TaNb2WMo4 [P2/m] by DFT-r2SCAN → S-wave velocity of the polycrystalline material 2.856 km/s, elastic Debye temperature θD 374.9 K
delta-MoN [P63mc], Al substituting for Mo (site 1 of 2), 1 in 16 by DFT (LDA) → N(E) within ~0.4 eV of EF 0.433 states/eV per atom
Ga6AlAsSb6 [R3m], neutral gallium vacancy (V_Ga) (site 6 of 6), simulation box of 42 atoms by DFT-HSE06 → N(E) within ~0.4 eV of EF 0.159 states/eV per atom
Ni3Ge [I4/mmm], (1 0 0) surface, film thickness 5.4 Å by PET-OMat-S (machine-learned potential) → surface energy per unit area 1.82 J/m^2
Cs2LiAlCl6 [Fm-3m], silicon-for-aluminum substitution (Si_Al), 1 out of 4 by DFT (LDA) → M_tot per cell 1 μB, largest single-site spin moment (m_max) 0.343 μB
Ba3InO [R-3m], lead-for-indium substitution (Pb_In), 1 out of 7 by DFT-HSE06 → N(E) within ~0.4 eV of EF 0.632 states/eV per atom
CaIr2SiGe [I4mm] by PET-OMat-S (machine-learned potential) → atomic volume 17.6 A^3/atom
Ni3AgSn2Bi [Cm], (0 1 0) surface, film thickness 8.3 Å by DFT-HSE06 → N(E) within ~0.2 eV of EF 0.431 states/eV per atom